| Compound | Space group | Theory | Heat of formation [eV atom⁻¹] |
|---|---|---|---|
| CaY2Te2Se2 | P2/m | HSEsol | -1.94 |
| Li4 O8 V3 | P1 | r2SCAN+U | -2.43 |